SrPtS in Pnma, gap: HSE06, wavelength: 589, thickness: 500
functional: r2SCAN+rVV10 with independent particles and HSE06's gap
IPA optical dielectric constant: 10.24

CaMg5P4 in P-3m1, trigonal
functional: HSE
calculated bandgap energy: 1.9 eV

Ti2PN in P63/mmc, hexagonal
functional: r²SCAN
volume: 12 Å³/atom

Sc2Al2SiC3O2 in P3m1
functional: r²SCAN
volume: 11 Å³/atom

Na2CuAlP2 in Ibam, orthorhombic
functional: r²SCAN
remark: without LO-TO splitting
top zone-centre optical mode: 431 cm⁻¹

NaSnSbTe3 in P3m1, trigonal
functional: r²SCAN
high-frequency dielectric constant: 20.09

stannous sulfate in P21/m, monoclinic
functional: the Bethe-Salpeter equation (on r2SCAN's bands)
BSE-calculated electron–hole binding energy of the lowest-lying spin-singlet exciton: 0.668 eV
energy of the first bright exciton relative to the lowest singlet exciton: 0.000 meV
energy of the first non-dark singlet exciton relative to the lowest singlet: 0.000 meV
total oscillator strength per unit volume of the lowest-energy bright exciton: 5.20 per nm³
polarization-maximized oscillator strength of the lowest bright excitonic transition: 15.6 per nm³
exciton singlet–triplet splitting: 1054.1 meV

BaIn6 in Cmmm, orthorhombic
functional: GGA-PBEsol
volume: 29 Å³/atom

CaCu3Zn2 in Cmmm
functional: GGA-PBEsol
magnetic moment: 0.0 μB per atom

RbTaMoO6 in P1, triclinic
functional: r²SCAN
volumetric mass density: 5.42 g cm⁻³
formation energy ΔEcp relative to the most competing phases: -5 meV/atom
atomization energy per atom: 6.07 eV atom⁻¹

BaMgBiAs in Imm2
functional: r2SCAN+rVV10
ΔHf: -1.0 eV atom⁻¹

NaIrTe2 in R-3m, rhombohedral
functional: HSE
calculated bandgap energy: 1.2 eV